Simulation summary

OH-covered a-InGaZnO4 with 6.9 OH nm⁻², reaction O-H* + O-Zr(C5H5)(NMe2)2* → (O)2Zr(C5H5)(NMe2)* + HNMe2 (later ligand exchange; following O-H* + ZrCp(NMe2)3 → O-Zr(C5H5)(NMe2)2* + HNMe2; the grafted Zr is bonded to two O of the surface), 1.16 nm² simulation cell by RPBE//r2SCAN+rVV10 (remark: not checked against measurements; one patch of a glass that a learned potential made) -> reaction energy (to the separated products, at the best site found) 0.16 eV
electron-induced heterolytic cleavage OsF6 → OsF5⁺ + F⁻ in the gas phase by ωB97M-V//ωB97X-D3(BJ) (remark: not checked against measurements) -> thermochemical threshold energy at 0 K 11.22 eV
bare CoSi2(111), ending in a Si-Co-Si trilayer, surface Co atom (bonded to H and 7 Si, and to Al of the adsorbate; 0.4 Å below the adsorbate-free surface's top heavy atom) beside reacted AlHMe2 (split into CH3Al (on Co and Si), H (on Co and Si) and CH3 (on Si)), coverage 0.91 per nm² by RPBE ΔSCF on r2SCAN+rVV10 geometries (remark: its lab check passed, but had no case like this; its calibration, in a metal, may not carry over; other products may be lower) -> core-level Co 2p3/2 binding energy (from the Fermi level, calibrated to one measured line) 778.57 eV
gas-phase dissociative electron attachment e⁻ + Bi(OMe)3 → Bi(OMe)2⁻ + OCH3 by PBE0-D3(BJ)//ωB97X-D3(BJ) (remark: not checked against measurements) -> thermochemical threshold energy at 0 K 1.14 eV
one Fe atom on defect-free freestanding single-layer InSe by r2SCAN+rVV10 (remark: this method missed its lab check; may not be converged) -> energy relative to the free atom (at the transition state for passing through) -1.38 eV, energy relative to bulk Fe (at the transition state for passing through) 3.51 eV
bare Mo(110), ordered monolayer of the thiol C11H24S (R-SH → RS* + ½ H2, R = undecyl), 4.77 molecules per nm², 1 per cell by r2SCAN+rVV10 on rev-vdW-DF2 geometries (remark: not checked against measurements) -> reaction energy per molecule (from the uncoated surface and the gas, negative if favourable) -3.49 eV, work function of the uncoated surface 4.76 eV
AlN(0001) with every outermost Al atom capped, 75% by NH2 and 25% by NH3, reaction N-H* + Ru(chd)(CO)3 → N-Ru(CO)3(chd·H)* (with further changes of bonds; Ru(chd)(CO)3 = tricarbonyl(1,3-cyclohexadiene)ruthenium), 1.00 nm² supercell, gas pressure 10 Pa by transition-state theory on HSE06-D3(BJ)//r2SCAN+rVV10 (remark: r2SCAN+rVV10 missed its lab check on sticking probabilities; includes a surface proton's move; other bonds change too; the polar slab has an unscreened field; the product can fall back, so it assumes a further step that takes 1 s; with estimated vibrations) -> log10 of the net rate per site in s⁻¹, ignoring competing reactions (150 °C) -28.8, log10 of the net rate per site in s⁻¹, ignoring competing reactions (250 °C) -25.8, log10 of the net rate per site in s⁻¹, ignoring competing reactions (350 °C) -23.8, log10 of the net rate per site in s⁻¹, ignoring competing reactions (450 °C) -22.3
bare, unpassivated (110) RuAl, C atom (in C5H16NSi2; bonded to 3 H and Si; one of 5 alike) of reacted SiMe3(NHSiMe3) (split into C5H16NSi2 (on Ru) and CH3 (on Ru)), coverage = 1.00/nm2 by r2SCAN on r2SCAN+rVV10 geometries (remark: other products may be lower) -> Bader charge of C (ground state) -0.79 e, Bader charge of C (with the core hole, counting its charge) -1.44 e, adsorbate's gain of Bader electrons with the core hole (which overstates the charge transfer) 0.48, range of the initial-state C 1s shifts over the like atoms (highest less lowest) 0.54 eV
clean W(110) surface, bis(cyclopentadienyl)dihydridomolybdenum adsorbed on a full inhibitor layer of butanethiol (bound by BuSH → C4H9* + S* + ½ H2; 2.7 per nm²), less one molecule per cell,, 1.48 nm² periodic slab model by r2SCAN+rVV10 -> shortest distance from the molecule's C to the surface's W 2.16 Å, shortest distance from the molecule's Mo to the surface's W 2.64 Å, height of the precursor's Mo above the undisturbed layer's top heavy atom -2.2 Å, net Bader charge of the adsorbed molecule -1.54 e
(Zn, Mo) co-doped monoclinic ZrO2 (P21/c) with 3.12% Zn and 3.12% Mo on the cation sites, unstressed, disorder represented by a single Zr30ZnMoO64 quasirandom cell by DFT (r2SCAN) (remark: not checked against measurements) -> shortest edge of the pseudocubic cell 5.144 Å, middle edge of the pseudocubic cell 5.211 Å, longest edge of the pseudocubic cell 5.328 Å
HfO2 (Pca2₁), (001)-oriented layer strained biaxially by -3%, whole-crystal polarization flip where former spacer layers turn polar and former polar layers turn into spacers by DFT-PBEsol (remark: not checked against measurements) -> switching barrier 84.5 meV per formula unit, spontaneous polarization (half the charge switched along c) 63.6 μC/cm²
neutral Al atom interacting with a neutral Sc atom in vacuum, lowest-energy state found, ratio of the interatomic potential to the unscreened nuclear repulsion by scalar-relativistic r2SCAN (remark: not checked against measurements) -> screening function (0.45 Å apart) 0.0983, screening function (0.5 Å apart) 0.0806, screening function (0.6 Å apart) 0.0569, screening function (0.7 Å apart) 0.0427, screening function (0.8 Å apart) 0.0335, screening function (0.9 Å apart) 0.0257
AlHCl2 adsorbed on the Co (0001) facet by rev-vdW-DF2 (remark: a bond is so stretched that an adsorbate may be little more than its pieces; some starts fell apart, so it may be short-lived) -> shortest bond from adsorbate Al to surface Co 2.34 Å, shortest bond from adsorbate Cl to surface Co 2.33 Å, Al-Cl bond length within the adsorbate 2.30 Å, Al-H bond length within the adsorbate 1.58 Å
Rh [Fm-3m], jump of one solute Mg atom into a neighboring Rh vacancy, 2.69 Å jump with fractional vector 0, 0.5, 0.5 by DFT (r2SCAN) (remark: not checked against measurements) -> energy barrier 0.58 eV
amorphous In-Ga-Zn oxide (In:Ga:Zn = 3:1:1), O atom (bonded to 2 In, 1 Ga and 1 Zn; 3.11 Å from the defect) at an O vacancy (charge 0; the missing O was bonded to 2 In and 2 Zn; nearest metals In at 1.7 Å, Zn at 2.1 Å, In at 2.2 Å, Zn at 2.6 Å and Ga at 3.2 Å) by DFT (r2SCAN) (remark: such values missed their lab check; a learned potential made the glass) -> quadrupole coupling C_Q of ¹⁷O 2.98 MHz, field-gradient asymmetry η 0.28
amorphous GaZnO_x (Ga/Zn = 5/1), O atom (neighbours Ga at 1.86 Å (which has 4 O), Ga at 1.87 Å (4 O), Zn at 1.97 Å (4 O); 2.23 Å from the defect) at an O vacancy (charge +2; the missing O was bonded to 2 Ga and 1 Zn; nearest metals Ga at 2.0 Å, Zn at 2.4 Å, Ga at 2.9 Å, Ga at 3.0 Å and Ga at 3.1 Å) by LAK on r2SCAN geometries (remark: such values missed their lab check; a learned potential made the glass; includes a lasting rearrangement of the glass) -> quadrupole coupling C_Q of ¹⁷O 5.63 MHz, field-gradient asymmetry η 0.17
gaseous HCO, name: formyl radical by binary-encounter-Bethe (BEB) theory on Hartree-Fock orbitals with an ωB97M-V threshold -> peak total electron-impact ionization cross section 3.34 Å²
surface dissociation step SiH2* + * → SiH* + H* on Ni/Si-terminated NiSi(111) by harmonic transition-state theory on rev-vdW-DF2 (remark: this method missed its lab check on barriers; the saddle has no imaginary mode on a rigid slab; the surface itself rearranges) -> log10 of the forward rate constant in s⁻¹ (200 °C) 9.5, log10 of the forward rate constant in s⁻¹ (300 °C) 10.0, log10 of the forward rate constant in s⁻¹ (400 °C) 10.4, log10 of the backward rate constant in s⁻¹ (300 °C, per site at unit coverages) 2.1
neutral Ru atom interacting with a neutral Lu atom in vacuum, lowest electronic state found, head-on collision, vs. center-of-mass energy by scalar-relativistic ωB97M-V (remark: not checked against measurements) -> distance of closest approach (at 1000 eV) 0.705 Å, distance of closest approach (at 3000 eV) 0.522 Å
α-quartz SiO2, Sc-on-Si substitution, ground-state configuration in each charge state by HSEsol (remark: not checked against measurements) -> relaxation volume (charge -1, Fermi level at the valence band top) 23.9 Å³, relaxation volume (charge -1, Fermi level at the conduction band bottom) 7.3 Å³, slope of the formation energy with tensile biaxial strain in the (001) plane (charge -1, Fermi level at the valence band top) -95 meV/%, slope of the formation energy with tensile strain under uniaxial stress along [100] (charge -1, Fermi level at the valence band top, minimum over orientations) -66 meV/%, slope of the formation energy with tensile strain under uniaxial stress along [100] (charge -1, Fermi level at the valence band top, maximum over orientations) 6 meV/%
the gas-phase reaction SiI4 + H2O → SiI3(OH) + HI by transition-state theory on PBE0-D3(BJ) (remark: not checked against measurements; the barrier from the reactants' complex may be much higher) -> log10 of the rate per molecule in s⁻¹ under 100 Pa of the co-reactant (200 °C) -5.1, log10 of the rate per molecule in s⁻¹ under 100 Pa of the co-reactant (300 °C) -3.7, log10 of the rate per molecule in s⁻¹ under 100 Pa of the co-reactant (400 °C) -2.6
Al0.75Sc0.25N (wurtzite), Ga content 8.33% of cation sites, (0001) film, +1% epitaxial strain, one Al32Sc12Ga4N48 SQS supercell by DFT (r2SCAN) (remark: not checked against measurements) -> static permittivity perpendicular to c (at fixed strain) 9.39, static permittivity along c (at fixed strain) 12.60
gas-phase ligand-exchange reaction IrF6 + Al(CH3)2Cl → IrClF5 + Al(CH3)2F by transition-state theory with Eckart tunneling on PW6B95-D3(BJ)//ωB97X-D3(BJ) (remark: not checked against measurements; in ωB97M-V at 300 °C it's limited by collisions, so only an upper bound; overstated, as the saddle lies below the reactants; the pair may be trapped as a complex; strong spin-orbit coupling is left out) -> log10 of the rate constant in cm³ molecule⁻¹ s⁻¹ (100 °C, high-pressure limit) -9.6, log10 of the rate constant in cm³ molecule⁻¹ s⁻¹ (200 °C, high-pressure limit) -9.5, log10 of the rate constant in cm³ molecule⁻¹ s⁻¹ (300 °C, high-pressure limit) -9.5, log10 of the rate constant in cm³ molecule⁻¹ s⁻¹ (400 °C, high-pressure limit) -9.5
amorphous Ta2O5 film surface with an areal OH density of 4.7/nm², reaction MoCl5 → MoCl4* + Cl* at a full inhibitor layer of butylphosphonic acid (bound by BuPO3H2 + OH* → PC4H10O3* + H2O; 4.7 per nm²), 1.27 nm² supercell, gas pressure 10 Pa by transition-state theory on HSE06-D3(BJ)//r2SCAN+rVV10 (remark: not checked against measurements; from a constrained structure, not a true saddle; one patch of a glass that a learned potential made; the slab has a lower form; with estimated vibrations) -> log10 of the rate constant of the reaction from the adsorbed state in s⁻¹ (400 °C) -26.9
gas-phase reaction cyclo[C(CH2CH3)(SiH3)CHCHCHCH] → cyclo[C(SiH3)CHCHCHCH] + C2H5 by a collision-limit estimate on ωB97M-V//PBE0-D3(BJ) with Lindemann falloff (remark: not checked against measurements) -> log10 of an upper bound on the rate constant in s⁻¹ (300 °C, in 100 Pa of N2) -6.0
neutral Mn atom interacting with a neutral Xe atom in vacuum, lowest-energy state found, ratio of the interatomic potential to the unscreened nuclear repulsion by scalar-relativistic r2SCAN (remark: not checked against measurements) -> screening function (1.3 Å apart) 0.00341, screening function (1.4 Å apart) 0.00250, screening function (1.5 Å apart) 0.00185, screening function (1.6 Å apart) 0.00138, screening function (1.8 Å apart) 0.000779, screening function (2 Å apart) 0.000433
GaAs (F-43m) with Be on 3.12% of the Ga sites (6.9×10²⁰ cm⁻³), periodic array of neutral dopants, at the undoped r2SCAN lattice, no spin-orbit coupling by DFT (r2SCAN) (remark: not checked against measurements) -> band velocity relative to the undoped band's (corrected for the array's band folding, at the Fermi surface) 0.99, spectral weight kept by the unfolded band (at the Fermi surface) 99 %, share of the band on Be (at the Fermi surface) 0.7 %, share of the band on the replaced atom before doping (at the Fermi surface) 0.9 %
V_O–H complex near the a-Al2O3/a-InGaZnO4 interface, 2.4 Å into the a-InGaZnO4 from interface 1 by HISS (remark: one site in one model; the glass itself may hold the carrier; the passivant doesn't stay bonded at the defect; a nearby site is lower; a lower state of another sort isn't counted; includes a wider rearrangement of the stack; the same calculation in HSE06 missed its lab check) -> transition level above valence band of amorphous InGaZnO4 (+3/+1) 3.38 eV
bare Cu(111), reaction Hf(OtBu)4 → C16H35HfO4* + H* (by C-H scission; Hf(OtBu)4 = tetrakis(tert-butoxo)hafnium) at a full inhibitor layer of aniline (bound by aniline → C6H6N* + ½ H2; 5.4 per nm²), 1.48 nm² cell by rev-vdW-DF2//r2SCAN+rVV10 (remark: not checked against measurements; a surface atom is drawn up, over an unknown barrier; from a constrained structure, not a true saddle) -> transition-state energy (relative to the separated reactants) 2.86 eV, activation barrier (from the adsorbed state) 3.50 eV, shift of the transition-state energy by the inhibitor (inhibited less uninhibited surface, each at its best site) 2.39 eV
the gas-phase reaction Zr(NMe2)2(OiPr)2 → Zr(NMe2)2(OiPr) + OiPr by CCSD(T)//PBE0-D3(BJ) (remark: not checked against measurements) -> bond dissociation enthalpy at 298 K 492.1 kJ/mol
bare α-Al2O3(0001), Hf atom (in Cl2Hf; bonded to 2 Cl, and to 4 O of the surface) of the adsorbed product of the step HfCl3* → HfCl2* + Cl* (earlier: HfCl4 dissociates at its bond to Cl), coverage 0.73 per nm² by r2SCAN+rVV10 (remark: the product may have lower forms) -> shortest bond length Hf-Cl 2.52 Å, longest bond length Hf-Cl 2.56 Å, shortest bond length Hf-O (to the surface) 1.91 Å, longest bond length Hf-O (to the surface) 2.22 Å, height above the adsorbate-free surface's top heavy atom 1.4 Å
the transition state of the gas-phase ligand exchange HfF4 + SiH2Cl2 → HfClF3 + SiH2ClF, singlet path by ωB97X-D3(BJ) -> magnitude of the imaginary frequency 163 cm-1, total Hirshfeld charge on the first reactant's atoms -0.04 e